First-principles data

According to HSE06, a pair made of a Si-for-Hf substitution and a Ta-for-Hf substitution ($\mathrm{Si_{Hf}}$–$\mathrm{Ta_{Hf}}$) in monoclinic hafnium oxide [P2$_{1}$/c] (remark: some electrons of Si_Hf–Ta_Hf(-2) may be the host's own; some electrons of Si_Hf(-2) may be the host's own) has a binding energy (positive if they attract) (Si_Hf(-2) + Ta_Hf(0) → Si_Hf–Ta_Hf(-2)) of 0.11 eV. According to r2SCAN, a pair made of a Ge-for-Zr substitution and a Si-for-Zr substitution ($\mathrm{Ge_{Zr}}$–$\mathrm{Si_{Zr}}$) in monoclinic zirconia [P2$_{1}$/c] has a binding energy (positive if they attract) (Ge_Zr(0) + Si_Zr(+1) → Ge_Zr–Si_Zr(+1)) of 0.58 eV, a binding energy (positive if they attract) (Ge_Zr(0) + Si_Zr(0) → Ge_Zr–Si_Zr(0)) of 0.49 eV and a binding energy (positive if they attract) (Ge_Zr(-2) + Si_Zr(0) → Ge_Zr–Si_Zr(-2)) of 0.58 eV.